DFT results

Crystal	Space group	Theory	Mean distance from Ba to its 4 nearest neighbours [Å]
BaSr3ZnAu	No. 25	DFT (r2SCAN)	3.400